Calculated properties

- Bi3SbO2Se4 (Cm): GW (G0W0@r2SCAN) computed band-gap energy 1.53 eV
- InNaS2 (P-3m1, #164): HSE12 computed band-gap energy 3.30 eV [expt.: InNaS2 (R-3m): band gap = 2.3 eV]
- Ga7AlN8 (P3m1, #156): HSE06 computed band-gap energy 3.48 eV
- BaSeSO6 (R3, #146), +0.8% biaxial strain in the (0001) plane: HSE12s computed band-gap energy 5.80 eV
- TiNbRu3Ga (Amm2): r2SCAN+D3(BJ)-ATM computed band-gap energy 0.00 eV
- Ca3MgO (Pm-3m): HISS computed band-gap energy 0.00 eV
- ScWN3 (P21/m): LDA computed band-gap energy 1.42 eV
- HgMg4STe4 (R3m, #160): Hartree-Fock computed band-gap energy 6.75 eV